Q: What does PBEsol with a finer k-mesh on r2SCAN+rVV10 geometries give for a short-circuited Rh(111)/Hf0.5Zr0.5O2(111)/Rh(111) capacitor with the film in the ferroelectric Pca2_1 phase (6 cation planes thick, ordered alloy, fcc Rh strained to fit the film, abrupt single-domain model, polarization counted from cubic fluorite, polarized from bottom to top, with one O vacancy just under cation plane 6 from the bottom (by its place in the cubic fluorite), on a site that is fourfold in the bulk, one per 45 Å², neutral cell) (remark: not checked against measurements; includes a slide or shear of the stack)?
A: The energy of vacancy formation (uncorrected, O2 reservoir at 0 K) is 5.10 eV.

Q: What does r2SCAN+rVV10 give for the short-circuited TiN(111)/wz-Al0.67Sc0.33N(0001)/TiN(111) heterostructure with each electrode terminated by its Ti plane (8 cation planes thick, ordered alloy with zigzag chains of the rarer cation, rock-salt TiN strained to fit the film, abrupt single-domain model, polarized from bottom to top, with one N vacancy in the layer of cation plane 3 from the bottom, one per 55 Å², neutral cell) (remark: not checked against measurements; the electrode is strained by up to 5.6%)?
A: The energy of vacancy formation (uncorrected, N2 reservoir at 0 K) is 4.96 eV, the defect-induced change in total Bader electron population of the bottom electrode's host atoms is 0.24 and the electrons transferred from defect to top-electrode atoms (Bader) is 0.01.

Task: estimate the PBEsol with a finer k-mesh on r2SCAN+rVV10 geometries result for a short-circuited CoAl(110)/Hf0.5Zr0.5O2(001)/CoAl(110) capacitor with a ferroelectric Pca2_1 film (8 cation planes thick, ordered alloy, CsCl-type CoAl strained to fit the film, abrupt single-domain model, polarization counted from cubic fluorite, polarized from bottom to top, with one O vacancy in the outermost layer at the top interface, one per 79 Å², neutral cell) (remark: not checked against measurements; the electrode is strained by up to 6.9%; the defect may be spread over several sites).
Answer: energy of vacancy formation (uncorrected, O2 reservoir at 0 K) 3.95 eV